Within PBEsol, the (010) facet of Ta2Co3Cu3 [Cm] (3.6 Å film) is found to have a work function φ of 4.4 eV.

A neutral Al-on-Co antisite defect (Al_Co) (site 3 of 3) in FeCo5Al6 [Cmmm] (36-atom cell) was studied in r2SCAN, where its mean radial displacement of the defect's first coordination shell (positive outward) equals 0.092 angstrom and its largest displacement of a host atom equals 0.100 angstrom.

The (010) facet of Ag2Al [P2_1/m] (8.9 Å film) was studied in TM (remark: doubtful: it includes the strain energy of another functional's geometry), where its surface energy σ equals 1.4 J m-2.

Sb substituting for Si in BaZn2Si2O7 [Cmcm] (1 in 4) was studied in M06-SX, where its calculated largest Eg near the Fermi energy equals 2.301 eV, its calculated energy separation between the highest filled and lowest empty states equals 1.597 eV, its total magnetic moment per cell equals 1 Bohr magnetons and its largest local spin magnetic moment μ_spin equals 0.302 Bohr magnetons.

Within r2SCAN+D3(BJ), P substituting for Se (P_Se) (site 1 of 6) in TaWSSe3 [Cm] (1 in 12) is found to have a cell parameter a of 26.19 angstrom, a lattice parameter b of 3.347 angstrom, a length of lattice vector c of 5.776 angstrom, a ⟨dNN⟩ (dopant site, 3-fold coordination) of 2.428 angstrom and a volumetric strain based on volume per atom of -0.331 %.

The (010) facet of TlGaO2 [Ima2] (12.0 Å film) was studied in HISS, where its calculated minimum direct band gap equals 3.445 eV.

The (010) facet of CdHg2S3 [Cc] (6.2 Å film) was studied in HSE06, where its surface energy σ equals 0.3 J m-2.

Si substituting for Al (Si_Al) in ZrCu4Al [F-43m] (1 in 4) was studied in PBEsol, where its average DOS within approximately ±0.4 eV of the Fermi level equals 0.594 states/eV per atom.